| Crystal | Symmetry | System | Functional | Result | experimental value |
|---|---|---|---|---|---|
| PdRh2 | Immm, No. 71 | - | hybrid DFT (HSE06) | near-Fermi-level density of states (DOS, window half-width ≈ 0.2 eV) 1.201 states/eV per atom; average Fermi velocity 3.769 10⁵ m/s | - |
| Be2SeTe | I-42d | +2.25% biaxial strain in the (100) plane | DFT (r2SCAN) | energy relative to the unstrained structure 7.509 meV per atom; mean in-plane stress σ∥ (positive = tensile) 2.613 GPa | - |
| Mo2PtNi | Pmm2, No. 25 | - | DFT (PBEsol) | V/N 14 Å³/atom | - |
| diamond (carbon) | - | +2.25% shear deformation between [001] and [110] | evGW0@r²SCAN | calculated lowest direct band-gap energy E_dir 7.261 eV | unstrained C (diamond, Fd-3m): smallest direct gap 7.12 eV (natural diamond, onset of direct absorption, optical absorption) |